First-principles data

1. AlGa2Te3 in C2/m, monoclinic, at 600 kelvin: r2SCAN+rVV10 frequency below which heat is carried in 100 nm grains (50%) 42 cm-1, frequency below which heat is carried in 100 nm grains (90%) 82 cm-1
2. Ti2ZnN in P63/mmc: r²SCAN vibrational free energy (50 K) 57 meV/atom, vibrational free energy (100 K) 55 meV/atom, vibrational free energy (200 K) 44 meV/atom, vibrational free energy (298 K) 24 meV/atom, vibrational free energy (600 K) -73 meV/atom, vibrational free energy (1000 K) -258 meV/atom
3. Rb2UO2Cl4·2H2O in P-1, electrons: r2SCAN + SOC (remark: The electrons are so heavy that they may hop rather than move in bands, which the calculation assumes) Seebeck coefficient at 600 K (doping 1e+18 per cm³) -772 μV/K, Seebeck coefficient at 600 K (doping 1e+19 per cm³) -574 μV/K, Seebeck coefficient at 600 K (doping 1e+20 per cm³) -374 μV/K, Seebeck coefficient at 600 K (doping 1e+21 per cm³) -168 μV/K
4. rhombohedral aluminum carbide in R-3m, rhombohedral: r²SCAN mean on site force constant (Al) 257 N/m, mean on site force constant (C) 298 N/m